Calculated properties

transition-state theory on r2SCAN+rVV10 gives the reaction Si-CH3 + HCl → Si-Cl + CH4 of one molecule with one Si-CH3 bond in OSG network (SiCOH) of composition Si30C10O55H30 with a third as many CH3 groups as silicon atoms (one site picked for a low-lying product, d(Si–C) = 1.84 Å, attacked Si bound to 3 O + 1 C, leaving C to 3 H + 1 Si, ∠Si–C–X = 111°, 111°, 111°) (remark: not checked against measurements; the glass is a bond-switching model; no tunnelling or back reaction) a log10 of the prefactor in s⁻¹ (including the zero-point term, 25 °C) of 11.8, a log10 of the rate constant in s⁻¹ (once the molecule is beside the bond, 400 °C) of -4.7, a log10 of the rate per bond in s⁻¹ (in equilibrium with the gas at 1 bar, 400 °C) of -8.4, a log10 of the prefactor in s⁻¹ (including the zero-point term, 400 °C) of 11.7, a log10 of the rate constant in s⁻¹ (once the molecule is beside the bond, 900 °C) of 2.2 and a log10 of the rate per bond in s⁻¹ (in equilibrium with the gas at 1 bar, 900 °C) of -2.4.

transition-state theory on r2SCAN+rVV10 predicts that the reaction Si-CH3 + HCl → Si-Cl + CH4 of one molecule with one Si-CH3 bond in Si27C18O45H54 model of porous organosilicate glass (SiCOH) with two methyls for every three silicon atoms (at one 1.84 Å bond picked for a low transition state, with the attacked Si bonded to O at 1.62, O at 1.62, O at 1.63 and C at 1.84 Å, and the leaving C to 3 H and 1 Si at angles of 111°, 111° and 112° to the bond) (remark: not checked against measurements; the glass is a bond-switching model; no tunnelling or back reaction) has a log10 of the prefactor in s⁻¹ (including the zero-point term, 25 °C) of 11.9, a log10 of the rate constant in s⁻¹ (once the molecule is beside the bond, 400 °C) of -1.8, a log10 of the rate per bond in s⁻¹ (in equilibrium with the gas at 1 bar, 400 °C) of -5.8, a log10 of the prefactor in s⁻¹ (including the zero-point term, 400 °C) of 11.9, a log10 of the rate constant in s⁻¹ (once the molecule is beside the bond, 900 °C) of 4.0 and a log10 of the rate per bond in s⁻¹ (in equilibrium with the gas at 1 bar, 900 °C) of -0.9.

transition-state theory on r2SCAN+rVV10 gives the reaction Hf-N + NH3 → Hf-NH2 + H-N of one molecule with one Hf-N bond in vitreous Hf2Si2O5N2 (attack on Hf bonded to 4 O and 2 N, cleaving one typical 2.38 Å bond to N that carries 2 Si and 2 Hf, at 94°, 96° and 141° to that bond) (remark: not checked against measurements; a learned potential made the glass; other bonds change too; the highest of 2 saddles; no tunnelling or back reaction) a log10 of the prefactor in s⁻¹ (including the zero-point term, 25 °C) of 13.7, a log10 of the prefactor in s⁻¹ (including the zero-point term, 400 °C) of 13.2 and a log10 of the prefactor in s⁻¹ (including the zero-point term, 900 °C) of 13.1.

transition-state theory on r2SCAN+rVV10 predicts that the reaction Si-O + H2O → Si-OH + H-O of one molecule with one Si-O bond in vitreous HfSiO4 (a single typical 1.62 Å bond between the attacked Si (bound to 4 O) and the leaving O (bound to 2 Si, bond angle 133°)) (remark: not checked against measurements; a learned potential made the glass; no tunnelling or back reaction) has a log10 of the prefactor in s⁻¹ (including the zero-point term, 25 °C) of 13.1, a log10 of the prefactor in s⁻¹ (including the zero-point term, 400 °C) of 12.2 and a log10 of the prefactor in s⁻¹ (including the zero-point term, 900 °C) of 11.9.

transition-state theory on r2SCAN+rVV10 predicts that the reaction Si-O + H2 → Si-H + H-O of one molecule with one Si-O bond in Si28B6P4O75 glass (a borophosphosilicate with Si, B and P in the atomic proportions 14:3:2) (single 1.6 Å bond picked for low TS energy, attacked Si 4-fold coordinated by O, leaving O 2-fold coordinated by Si, bond angle at that O 149°) (remark: not checked against measurements; the glass is a bond-switching model; other bonds change too; a higher saddle may lie on the way; no tunnelling or back reaction) has a log10 of the prefactor in s⁻¹ (including the zero-point term, 900 °C) of 11.8.

transition-state theory on r2SCAN+rVV10 predicts that the reaction P-O + NH3 → P-NH2 + H-O of one molecule with one P-O bond in phosphosilicate glass with one P to eight Si (modelled as Si32P4O74) (at one 1.56 Å bond picked as typical, with the attacked P bonded to 4 O, and the leaving O to 1 P and 1 Si at an angle of 143° to the bond) (remark: not checked against measurements; the glass is a bond-switching model; other bonds change too; the highest of 2 saddles; the H passes by way of another atom; includes the molecule's move from another atom, where it may react more easily; a higher saddle may lie on the way; no tunnelling or back reaction) has a log10 of the prefactor in s⁻¹ (including the zero-point term, 25 °C) of 15.1, a log10 of the rate constant in s⁻¹ (once the molecule is beside the bond, 400 °C) of -1.7, a log10 of the prefactor in s⁻¹ (including the zero-point term, 400 °C) of 13.8, a log10 of the rate constant in s⁻¹ (once the molecule is beside the bond, 900 °C) of 4.6 and a log10 of the prefactor in s⁻¹ (including the zero-point term, 900 °C) of 13.4.

transition-state theory on r2SCAN+rVV10 predicts that the reaction Si-F + H2 → Si-H + HF of one molecule with one Si-F bond in fluorinated silicate glass (SiOF) containing 7 at.% F (Si36F8O68 cell) (evaluated at one typical 1.58 Å bond, with the attacked Si centre forming one Si–F bond (1.58 Å) and three Si–O bonds (1.60, 1.61, 1.61 Å), and the displaced F linked to 1 Si) (remark: not checked against measurements; the glass is a bond-switching model; no tunnelling or back reaction) has a log10 of the prefactor in s⁻¹ (including the zero-point term, 25 °C) of 10.0, a log10 of the rate constant in s⁻¹ (once the molecule is beside the bond, 400 °C) of -9.9, a log10 of the rate per bond in s⁻¹ (in equilibrium with the gas at 1 bar, 400 °C) of -12.9, a log10 of the prefactor in s⁻¹ (including the zero-point term, 400 °C) of 10.2, a log10 of the rate constant in s⁻¹ (once the molecule is beside the bond, 900 °C) of -1.4 and a log10 of the rate per bond in s⁻¹ (in equilibrium with the gas at 1 bar, 900 °C) of -4.5.

transition-state theory on r2SCAN+rVV10 gives the reaction Si-N + NH3 → Si-NH2 + H-N of one molecule with one Si-N bond in hydrogenated amorphous silicon nitride (SiN:H) with 20% H (modelled as Si44N62H26) (at one 1.78 Å bond picked for a low transition state, with the attacked Si bonded to 1 H and 3 N, and the leaving N to 3 Si at angles of 107° and 120° to the bond) (remark: not checked against measurements; the glass is a bond-switching model; rough, as the saddle's unstable mode wasn't resolved; no tunnelling or back reaction) a log10 of the prefactor in s⁻¹ (including the zero-point term, 900 °C) of 12.8.

transition-state theory on r2SCAN+rVV10 predicts that the reaction Zr-O + NH3 → Zr-NH2 + H-O of one molecule with one Zr-O bond in vitreous ZrO2 (single reaction site picked for a low TS: breaking bond 2.03 Å, first shell of attacked Zr 7 O, first shell of leaving O 3 Zr, angles to the bond at leaving atom 106° and 110°) (remark: not checked against measurements; a learned potential made the glass; other bonds change too; includes the molecule's move from another atom, where it may react more easily; the attacked bond doesn't fully break; no tunnelling or back reaction) has a log10 of the prefactor in s⁻¹ (including the zero-point term, 25 °C) of 15.2, a log10 of the prefactor in s⁻¹ (including the zero-point term, 400 °C) of 14.0 and a log10 of the prefactor in s⁻¹ (including the zero-point term, 900 °C) of 13.6.

transition-state theory on r2SCAN+rVV10 gives the reaction Si-O + H2O → Si-OH + H-O of one molecule with one Si-O bond in amorphous SiO2 of low density (at one 1.63 Å bond picked for a low transition state, with the attacked Si bonded to 4 O, and the leaving O to 2 Si at an angle of 125° to the bond) (remark: not checked against measurements; the glass is a bond-switching model; no tunnelling or back reaction) a log10 of the prefactor in s⁻¹ (including the zero-point term, 25 °C) of 14.6, a log10 of the rate constant in s⁻¹ (once the molecule is beside the bond, 400 °C) of 6.4, a log10 of the rate per bond in s⁻¹ (in equilibrium with the gas at 1 bar, 400 °C) of 2.1, a log10 of the prefactor in s⁻¹ (including the zero-point term, 400 °C) of 13.5, a log10 of the rate constant in s⁻¹ (once the molecule is beside the bond, 900 °C) of 9.1 and a log10 of the rate per bond in s⁻¹ (in equilibrium with the gas at 1 bar, 900 °C) of 3.5.

transition-state theory on r2SCAN+rVV10 gives the reaction Al-O + H2O → Al-OH + H-O of one molecule with one Al-O bond in amorphous HfAl2O5 (at one 1.75 Å bond picked as typical, with the attacked Al bonded to 4 O, and the leaving O to 1 Al and 2 Hf at angles of 96° and 126° to the bond) (remark: not checked against measurements; a learned potential made the glass; other bonds change too; the attacked bond doesn't fully break; no tunnelling or back reaction) a log10 of the prefactor in s⁻¹ (including the zero-point term, 25 °C) of 14.7, a log10 of the prefactor in s⁻¹ (including the zero-point term, 400 °C) of 13.8 and a log10 of the prefactor in s⁻¹ (including the zero-point term, 900 °C) of 13.6.

transition-state theory on r2SCAN+rVV10 predicts that the reaction Si-OH + H2O → Si-OH + H2O of one molecule with one Si-OH bond in Si36O75H6 model of amorphous SiO2 with a 1:6 OH-to-Si ratio (at a representative 1.62 Å Si–O bond, with the attacked Si coordinated by 4 O, and the leaving O by 1 H and 1 Si at 118° to that bond) (remark: not checked against measurements; the glass is a bond-switching model; the highest of 2 saddles; no tunnelling or back reaction) has a log10 of the prefactor in s⁻¹ (including the zero-point term, 900 °C) of 12.8.

transition-state theory on r2SCAN+rVV10 gives the reaction Si-C + H2 → Si-H + H-C of one molecule with one Si-C bond in bridged organosilica glass (SiCOH) with 25% CH2 and 75% O bridges (simulated as Si32C16O48H32) (for one 1.88 Å Si–C bond selected for low transition-state energy, attacked Si coordinated by 1 O and 3 C, leaving C by 2 H and 2 Si, at 107°, 108° and 117° to the breaking bond) (remark: not checked against measurements; the glass is a bond-switching model; other bonds change too; no tunnelling or back reaction) a log10 of the prefactor in s⁻¹ (including the zero-point term, 900 °C) of 11.4.

transition-state theory on r2SCAN+rVV10 gives the reaction Si-C + H2O → Si-OH + H-C of one molecule with one Si-C bond in amorphous Si36N22C28H54 (SiCN:H, [H] = 39 at.%) (Si–C scission at a site chosen as representative, 1.85 Å bond, target Si bound to 1 H, 1 N and 2 C, leaving-group C to 1 H and 3 Si at 106°, 110° and 116° to the cleaved bond) (remark: not checked against measurements; the glass is a bond-switching model; no tunnelling or back reaction) a log10 of the prefactor in s⁻¹ (including the zero-point term, 900 °C) of 12.5.

transition-state theory on r2SCAN+rVV10 gives the reaction Si-N + HCl → Si-Cl + H-N of one molecule with one Si-N bond in Si40O40N18C10H14 model of amorphous SiOCN with 11 at.% hydrogen (for a single 1.72 Å bond selected for its low transition-state energy, attacked Si coordinated by 1 O and 3 N, leaving N by 1 H and 2 Si at 116° and 116° to that bond) (remark: not checked against measurements; the glass is a bond-switching model; the highest of 2 saddles; the attacked bond doesn't fully break; no tunnelling or back reaction) a log10 of the prefactor in s⁻¹ (including the zero-point term, 900 °C) of 13.0.

transition-state theory on r2SCAN+rVV10 gives the reaction Si-O + HF → Si-F + H-O of one molecule with one Si-O bond in a-SiOₓ (x = 1.75, Si40O70 model) (single bond of length 1.65 Å chosen for a low saddle-point energy, nearest neighbours 3 O and 1 Si for the attacked Si and 2 Si for the leaving O, angle at the latter 135°) (remark: not checked against measurements; the glass is a bond-switching model; no tunnelling or back reaction) a log10 of the prefactor in s⁻¹ (including the zero-point term, 25 °C) of 13.7, a log10 of the rate constant in s⁻¹ (once the molecule is beside the bond, 400 °C) of 7.7, a log10 of the rate per bond in s⁻¹ (in equilibrium with the gas at 1 bar, 400 °C) of 4.4, a log10 of the prefactor in s⁻¹ (including the zero-point term, 400 °C) of 12.9, a log10 of the rate constant in s⁻¹ (once the molecule is beside the bond, 900 °C) of 9.7 and a log10 of the rate per bond in s⁻¹ (in equilibrium with the gas at 1 bar, 900 °C) of 5.0.

transition-state theory on r2SCAN+rVV10 predicts that the reaction Si-O + H2O → Si-OH + H-O of one molecule with one Si-O bond in H-free a-SiO_xC_y with 9 at.% C (cell composition Si42C10O64) (a single typical 1.63 Å bond between the attacked Si (bound to 4 O) and the leaving O (bound to 2 Si, bond angle 134°)) (remark: not checked against measurements; the glass is a bond-switching model; the attacked bond doesn't fully break; no tunnelling or back reaction) has a log10 of the prefactor in s⁻¹ (including the zero-point term, 25 °C) of 14.6, a log10 of the rate constant in s⁻¹ (once the molecule is beside the bond, 400 °C) of 2.7, a log10 of the rate per bond in s⁻¹ (in equilibrium with the gas at 1 bar, 400 °C) of -4.3, a log10 of the prefactor in s⁻¹ (including the zero-point term, 400 °C) of 13.5, a log10 of the rate constant in s⁻¹ (once the molecule is beside the bond, 900 °C) of 6.9 and a log10 of the rate per bond in s⁻¹ (in equilibrium with the gas at 1 bar, 900 °C) of -0.2.

transition-state theory on r2SCAN+rVV10 predicts that the reaction Si-H + HF → Si-F + H2 of one molecule with one Si-H bond in Si40C44H60 model of a-SiC:H at 42 at% H (single representative site, d(Si–H) = 1.51 Å, attacked Si coordination: 1 H + 3 C, leaving H coordination: 1 Si) (remark: not checked against measurements; the glass is a bond-switching model; no tunnelling or back reaction) has a log10 of the prefactor in s⁻¹ (including the zero-point term, 900 °C) of 12.1.

transition-state theory on r2SCAN+rVV10 gives the reaction La-O + H2O → La-OH + H-O of one molecule with one La-O bond in amorphous La2Si2O7 (at one 2.16 Å bond picked for a low transition state, with the attacked La bonded to 6 O, and the leaving O to 3 La at angles of 127° and 138° to the bond) (remark: not checked against measurements; a learned potential made the glass; other bonds change too; the attacked bond doesn't fully break; a higher saddle may lie on the way; no tunnelling or back reaction) a log10 of the prefactor in s⁻¹ (including the zero-point term, 25 °C) of 14.9, a log10 of the prefactor in s⁻¹ (including the zero-point term, 400 °C) of 14.0 and a log10 of the prefactor in s⁻¹ (including the zero-point term, 900 °C) of 13.8.

transition-state theory on r2SCAN+rVV10 predicts that the reaction Si-N + NH3 → Si-NH2 + H-N of one molecule with one Si-N bond in SiN:H (Si-rich, amorphous, H content 13 at.%, model Si52N56H16) (at one 1.78 Å bond picked as typical, with the attacked Si bonded to 3 N and 1 Si, and the leaving N to 3 Si at angles of 116° and 122° to the bond) (remark: not checked against measurements; the glass is a bond-switching model; the attacked bond doesn't fully break; no tunnelling or back reaction) has a log10 of the prefactor in s⁻¹ (including the zero-point term, 25 °C) of 12.9, a log10 of the rate constant in s⁻¹ (once the molecule is beside the bond, 400 °C) of -7.1, a log10 of the rate per bond in s⁻¹ (in equilibrium with the gas at 1 bar, 400 °C) of -9.9, a log10 of the prefactor in s⁻¹ (including the zero-point term, 400 °C) of 12.0, a log10 of the rate constant in s⁻¹ (once the molecule is beside the bond, 900 °C) of 0.7 and a log10 of the rate per bond in s⁻¹ (in equilibrium with the gas at 1 bar, 900 °C) of -3.5.

transition-state theory on r2SCAN+rVV10 predicts that the reaction Ti-O + H2O → Ti-OH + H-O of one molecule with one Ti-O bond in vitreous TiO2 (single reaction site picked for a low TS: breaking bond 1.92 Å, first shell of attacked Ti 5 O, first shell of leaving O 3 Ti, angles to the bond at leaving atom 105° and 114°) (remark: not checked against measurements; a learned potential made the glass; other bonds change too; the attacked bond doesn't fully break; no tunnelling or back reaction) has a log10 of the prefactor in s⁻¹ (including the zero-point term, 25 °C) of 14.5, a log10 of the prefactor in s⁻¹ (including the zero-point term, 400 °C) of 13.5 and a log10 of the prefactor in s⁻¹ (including the zero-point term, 900 °C) of 13.3.

transition-state theory on r2SCAN+rVV10 gives the reaction Si-O + H2 → Si-H + H-O of one molecule with one Si-O bond in amorphous Si2N2O (at one 1.64 Å bond picked for a low transition state, with the attacked Si bonded to 1 O and 3 N, and the leaving O to 2 Si at an angle of 115° to the bond) (remark: not checked against measurements; a learned potential made the glass; the attacked bond doesn't fully break; no tunnelling or back reaction) a log10 of the prefactor in s⁻¹ (including the zero-point term, 25 °C) of 12.3, a log10 of the rate constant in s⁻¹ (once the molecule is beside the bond, 400 °C) of -0.3, a log10 of the rate per bond in s⁻¹ (in equilibrium with the gas at 1 bar, 400 °C) of -6.5, a log10 of the prefactor in s⁻¹ (including the zero-point term, 400 °C) of 12.2, a log10 of the rate constant in s⁻¹ (once the molecule is beside the bond, 900 °C) of 4.8 and a log10 of the rate per bond in s⁻¹ (in equilibrium with the gas at 1 bar, 900 °C) of -1.0.

transition-state theory on r2SCAN+rVV10 gives the reaction Al-O + NH3 → Al-NH2 + H-O of one molecule with one Al-O bond in amorphous Zr2Al2O7 (at one 1.85 Å bond picked for a low transition state, with the attacked Al bonded to 5 O, and the leaving O to 1 Al and 3 Zr at angles of 91°, 101° and 110° to the bond) (remark: not checked against measurements; a learned potential made the glass; other bonds change too; the attacked bond doesn't fully break; no tunnelling or back reaction) a log10 of the prefactor in s⁻¹ (including the zero-point term, 25 °C) of 15.2, a log10 of the prefactor in s⁻¹ (including the zero-point term, 400 °C) of 14.1 and a log10 of the prefactor in s⁻¹ (including the zero-point term, 900 °C) of 13.7.

transition-state theory on r2SCAN+rVV10 gives the reaction Si-N + HF → Si-F + H-N of one molecule with one Si-N bond in amorphous SiBCN with 8% H (modelled as Si28B24N54C8H10) (at one 1.86 Å bond picked for a low transition state, with the attacked Si bonded to 3 N and 1 C, and the leaving N to 3 Si at angles of 107° and 119° to the bond) (remark: not checked against measurements; the glass is a bond-switching model; the attacked bond doesn't fully break; no tunnelling or back reaction) a log10 of the prefactor in s⁻¹ (including the zero-point term, 25 °C) of 13.0, a log10 of the prefactor in s⁻¹ (including the zero-point term, 400 °C) of 12.5 and a log10 of the prefactor in s⁻¹ (including the zero-point term, 900 °C) of 12.4.